The C–C complex (C_Al–C_O) in sapphire (Al₂O₃) (charge +3, atom: C with 3 O at 1.38 to 1.52 Å and 1 C at 1.49 Å, part of the defect) was studied in PBEsol ΔSCF on r2SCAN geometries (remark: such values missed their lab check; less sure, as charge may have moved towards the hole), where its C 1s core-level shift with respect to C_Al in the +1 charge state equals -0.47 eV.
thermal ALD of Mo3Si on Si-terminated Mo3Si(110) from Mo((CH3)3CN)2(N(CH3)2)2, then Si2H6 (doses: 10 Pa for 2 s then 100 Pa for 10 s, with 5 s purges) was studied in a mean-field microkinetic model on rev-vdW-DF2 (worse than guessing on published processes) (remark: this model missed its lab check; growth from the precursor alone may be false; the model has no sink for the precursor's carbon, so any that stays limits growth; saturation is unsure, as dense layers rebuild the surface; no growth of Mo3Si, with solid Si3N4 favoured; that may be false, as this functional puts deposition too far uphill), where its net growth per cycle (GPC) of Mo at 100 °C equals 0.00 atoms/nm², its net growth per cycle (GPC) of Si at 100 °C equals 0.00 atoms/nm², its net growth per cycle (GPC) of Mo at 200 °C equals 0.0065 atoms/nm² and its net growth per cycle (GPC) of Si at 200 °C equals 0.013 atoms/nm².
A Zn atom (neighbours O at 1.88, 1.95, 2.01 and 2.28 Å; nearest metal Ga at 2.87 Å; 2.53 Å from the defect) at an O vacancy (charge +2; the missing O was bonded to 2 In, 1 Ga and 1 Zn; nearest metals Zn at 2.5 Å, In at 2.8 Å, Ga at 2.8 Å, In at 3.3 Å and In at 3.5 Å) in amorphous InGaZnO_x (In/Ga/Zn molar ratio 3/2/1) was studied in HSE06 on r2SCAN geometries (remark: such values missed their lab check; a learned potential made the glass; includes a lasting rearrangement of the glass), where its ⁶⁷Zn C_Q equals 36.3 MHz and its asymmetry η_Q of the quadrupole coupling tensor equals 0.52.
Within rev-vdW-DF2//r2SCAN+rVV10, a neutral Mg atom on In's site in clean InN(0001)-(2×2) with In adatoms (surface cell area 1.30 nm²) (remark: r2SCAN+rVV10 missed its lab check; its electronic state is in doubt; the polar slab has an unscreened field) is found to have a segregation energy from the fifth atomic layer to an adatom's place (negative if favourable) of 1.34 eV, a segregation energy from the fifth atomic layer to the top atomic layer (a threefold site) (negative if favourable) of -0.48 eV and a total-energy difference E_3 − E_5 for segregation from the fifth to the third atomic layer of -0.21 eV.